Formula & Symmetry & Case & Theory & Remark & Result \\
\hline
4H-SiC & P63mc & Si interstitial (Si_i), 4H polytype, charge +3, spin 1/2, about C3v symmetry, nucleus: C with 4 Si at 1.88 to 1.90 Å, 4.47 Å from the atom with the most spin & hybrid DFT (HSE06) & this charge is never the stable one & isotropic ¹³C hyperfine coupling constant 5.86 MHz; ¹³C anisotropic hyperfine parameter b (A∥ = a + 2b) 0.33 MHz; Voronoi atomic spin population ρ 0.002 electrons; N_s↑ − N_s↓ in the atom's PAW sphere 0.001 electrons \\
diamond (C) & - & B-vacancy complex (V_C–B_C), charge -1, spin 1, about C3v symmetry, nucleus: C with 4 C at 1.54 to 1.56 Å, 2.46 Å from the atom with the most spin, mean of 3 alike & PBEsol on HSE06 geometries & - & isotropic ¹³C hyperfine coupling constant 12.3 MHz; ¹³C anisotropic hyperfine parameter b (A∥ = a + 2b) 1.83 MHz; Voronoi atomic spin population ρ 0.028 electrons \\